Task: estimate the rigid-ion Morse (force field) result for SnTiMg₂O₆ (space group R3, #146) (-2.4% biaxial strain in the (10-10) plane).
Answer: E_strain 11.78 meV atom⁻¹ and avg. in-plane stress (+ = tension) -7.344 GPa

Task: estimate the PBE result for tetragonal CuBa₂Tl₂O₆ (+3% biaxial strain in the (100) plane, other dimensions held).
Answer: avg. in-plane stress (+ = tension) 4.186 GPa

Task: estimate the PET-OMAD-S (machine-learned potential) result for AlSe (space group I4/mcm).
Answer: lowest zone-center optical phonon frequency (negative if imaginary) -135.1 1/cm

Task: estimate the RPBE result for Mg₂SiO₄ (space group P3̄m1, #164) (remark: doubtful: it includes the strain energy of another functional's geometry).
Answer: enthalpy of formation -2.28 eV/atom
As measured, Mg2SiO4 (forsterite, Pnma) has a formation enthalpy of -520.4 kcal/mol (298 K).